First-principles data

crystal & space group & theory & result \\
\hline
Ti3Ta2MoB4 & Amm2 & DFT-r2SCAN & average partial charge on titanium by Bader partitioning 1.18 e; average partial charge on tantalum by Bader partitioning 0.83 e; average partial charge on molybdenum by Bader partitioning 0.31 e; average partial charge on boron by Bader partitioning -1.38 e \\
Pb$_2$NiCl$_6$ & P2$_1$/c & r2SCAN+U+rVV10 & average partial charge on lead by Bader partitioning 1.38 e; average partial charge on nickel by Bader partitioning 1.16 e; average partial charge on chlorine by Bader partitioning -0.65 e \\
Ag$_5$Au$_6$Ga & Cmmm & DFT-r2SCAN & average partial charge on silver by Bader partitioning 0.20 e; average partial charge on gold by Bader partitioning -0.27 e; average partial charge on gallium by Bader partitioning 0.61 e \\
LiHoO$_2$ & P2$_1$/c & DFT-r2SCAN & average partial charge on lithium by Bader partitioning 0.89 e; average partial charge on holmium by Bader partitioning 2.14 e; average partial charge on oxygen by Bader partitioning -1.51 e \\
Fr2ThBr6 & Fm-3m & r2SCAN+rVV10 & average partial charge on francium by Bader partitioning 0.87 e; average partial charge on thorium by Bader partitioning 2.43 e; average partial charge on bromine by Bader partitioning -0.69 e \\
FeIr & Cm & DFT-r2SCAN & average partial charge on iron by Bader partitioning 0.64 e; average partial charge on iridium by Bader partitioning -0.64 e \\
C$_{20}$H$_{14}$O$_2$ & P-1 & r2SCAN+rVV10 & average partial charge on carbon by Bader partitioning 0.03 e; average partial charge on hydrogen by Bader partitioning 0.13 e; average partial charge on oxygen by Bader partitioning -1.21 e \\
Mn$_6$ZnGe$_6$ & P6/mmm & DFT-r2SCAN & average partial charge on manganese by Bader partitioning 0.35 e; average partial charge on zinc by Bader partitioning 0.36 e; average partial charge on germanium by Bader partitioning -0.41 e \\
LaY3O6 & C2 & DFT-r2SCAN & average partial charge on lanthanum by Bader partitioning 2.09 e; average partial charge on yttrium by Bader partitioning 2.21 e; average partial charge on oxygen by Bader partitioning -1.45 e \\
Ca$_2$Au$_3$Sn$_5$ & Cmc2$_1$ & DFT-r2SCAN & average partial charge on calcium by Bader partitioning 1.41 e; average partial charge on gold by Bader partitioning -1.17 e; average partial charge on tin by Bader partitioning 0.14 e \\
Y$_2$Cu$_3$Ga$_5$ & P-4m2 & DFT-r2SCAN & average partial charge on yttrium by Bader partitioning 1.69 e; average partial charge on copper by Bader partitioning -0.42 e; average partial charge on gallium by Bader partitioning -0.43 e \\
Ag$_{12}$Sb$_4$S$_{13}$ & I-43m & DFT-r2SCAN & average partial charge on silver by Bader partitioning 0.43 e; average partial charge on antimony by Bader partitioning 1.16 e; average partial charge on sulfur by Bader partitioning -0.76 e \\
Pd$_8$SnAs$_2$ & P-1 & DFT-r2SCAN & average partial charge on palladium by Bader partitioning -0.15 e; average partial charge on tin by Bader partitioning 0.82 e; average partial charge on arsenic by Bader partitioning 0.17 e \\
ZrW$_4$O$_{12}$ & I4/mmm & r2SCAN+U & average partial charge on zirconium by Bader partitioning 2.66 e; average partial charge on tungsten by Bader partitioning 2.94 e; average partial charge on oxygen by Bader partitioning -1.20 e \\
ScNi$_4$P$_3$ & P4/mmm & DFT-r2SCAN & average partial charge on scandium by Bader partitioning 1.62 e; average partial charge on nickel by Bader partitioning 0.07 e; average partial charge on phosphorus by Bader partitioning -0.64 e \\
CaAgSn & Imm2 & DFT-r2SCAN & average partial charge on calcium by Bader partitioning 1.39 e; average partial charge on silver by Bader partitioning -0.67 e; average partial charge on tin by Bader partitioning -0.72 e \\